Simulation summary

* hydroxylated monoclinic ZrO2(-111), with 4.5 bridging OH per nm², MoCl5 adsorbed on a full inhibitor layer of acetylacetone (enol) (bound by Hacac + OH* → C5H7O2* + H2O; 3.0 per nm²), 1.33 nm² cell: transition-state theory on optB88-vdW//r²SCAN+rVV10 (remark: not checked against measurements; the adsorbed precursor is ionized, so this holds only at about one per cell; with estimated vibrations) Arrhenius activation energy for molecular desorption (400 °C) 0.64 eV, log10 of the molecular desorption rate constant in s⁻¹ at 250 °C 10.3, log10 of the molecular desorption rate constant in s⁻¹ at 400 °C 11.7, log10 of the molecular desorption rate constant in s⁻¹ at 550 °C 12.6
* orthorhombic yttrium silicide YSi (space group #63): PBEsol + defect scattering theory (remark: not checked against measurements; it's magnetic in only some functionals) vacancy resistivity per at.% of Y in excess of stoichiometry, dilute limit, for vacant Si sites 129 μΩ cm
* cubic W (space group #229), Zn solute–vacancy exchange jump into a neighboring W site, migration path of 2.74 Å, initial-to-final site vector (0.5, 0.5, 0.5) in crystal coordinates: PBEsol (remark: not checked against measurements) activation barrier for the jump 0.35 eV
* isolated neutral Ge–Os atom pair, sign convention: + for a positive Os end, state: lowest found: scalar-relativistic r²SCAN μ(R = 0.8 Å) -1.17 D, μ(R = 0.9 Å) -1.04 D, μ(R = 1 Å) -0.84 D, μ(R = 1.1 Å) -0.55 D, μ(R = 1.2 Å) -0.27 D, μ(R = 1.3 Å) -0.31 D
* single Mo adatom on free-standing pristine monolayer 1H-MoS2 under 2% biaxial tensile strain: r²SCAN+rVV10 (remark: not checked against measurements; assumes that the spin changes freely) through-sheet diffusion barrier from the deepest site 2.16 eV
* amorphous phase of In-Ga-Zn-O with 1:2:1 cation stoichiometry, O atom (bonded to 3 Ga at 1.83 to 1.95 Å), defect-free quenched configuration #2: r²SCAN with semicore states (remark: such values missed their lab check; a learned potential made the glass) ¹⁷O quadrupolar coupling constant C_Q 5.01 MHz
* amorphous phase of In-Ga-Zn-O with 10:1:1 cation stoichiometry, H atom (neighbours In at 1.82 Å (which has 5 O), In at 2.15 Å (5 O); nearest O at 2.75 and 2.76 Å) at interstitial H (charge -1; as H on metal; nearest metals In at 1.8 Å, In at 2.1 Å, In at 2.9 Å, In at 2.9 Å and In at 3.2 Å): HSE06 on r²SCAN geometries (remark: such values missed their lab check, which had only other elements; a learned potential made the glass; usually not the lowest form at this charge) ²H quadrupole coupling constant C_Q 0.052 MHz, asymmetry parameter of the nuclear quadrupole interaction 0.31
* low quartz (SiO2), Ge atom occupying a Si lattice site paired with interstitial O, charge -1, spin 1/2, about C1 symmetry, nucleus: O with 1 Si at 1.79 Å, 1 Ge at 1.81 Å and 1 O at 2.04 Å, part of the defect, 2.04 Å from the atom with the most spin: r²SCAN on HSE06 geometries (remark: in a test radical the isotropic part was over 25% off the all-electron value) a_iso(¹⁷O) -42.3 MHz, anisotropic part b of the ¹⁷O hyperfine interaction (A∥ = a_iso + 2b) -81.4 MHz
* InGaZnO4 in a low-density amorphous state at 5.24 g/cm³, O atom (neighbours Zn at 2.08 Å (which has 4 O), In at 2.16 Å (5 O), In at 2.17 Å (3 O), In at 2.28 Å (6 O); 3.81 Å from the defect) at an O vacancy holding one H (charge -1; as H on metal; the missing O was bonded to 2 In, 1 Ga and 1 Zn; nearest metals Zn at 1.8 Å, Ga at 1.9 Å, In at 2.0 Å, In at 2.6 Å and In at 3.8 Å): LAK on r²SCAN geometries (remark: such values missed their lab check; a learned potential made the glass; it may ionize in a larger cell; metals trap two of the electrons, and in HSE06 such forms are almost never as stable as charge +1) ¹⁷O quadrupolar coupling constant C_Q -2.39 MHz, asymmetry parameter of the nuclear quadrupole interaction 0.75
* perovskite modification of SrTiO3, (001) film at +0.5% biaxial strain, space group Ima2, pseudocubic axes a ≤ b: PBEsol on r²SCAN+rVV10 geometries (remark: not checked against measurements; its symmetry isn't settled) mean Z*_aa(O) -3.16 e, average Z*_bb(O) -3.16 e, mean O Born charge Z* parallel to the c axis -3.25 e
* cubic nickel zinc antimonide NiZnSb (space group #216), geometry optimized at the r²SCAN level: PBEsol + Boltzmann transport with a constant relaxation time (remark: the same calculation in r2SCAN missed its lab check on Hall coefficients for a constant mean free path) ordinary low-field Hall coefficient R_H at 295 K (negative for electrons) 1.29 ×10⁻¹⁰ m³/C
* N_O in amorphous In-Ga-Zn-O (In:Ga:Zn = 2:1:1), original site bonds O–Ga 1.84 Å, O–Zn 1.86 Å, O–In 2.14 Å, E_F = E_CBM, chemical potentials from ½N2 and ½O2: HSE06 (relaxed in HSE06) (remark: a learned potential made the glass; not checked against measurements, and a related check on crystals missed; one site in one model; includes a lasting rearrangement of the glass) formation energy in charge state +1 4.78 eV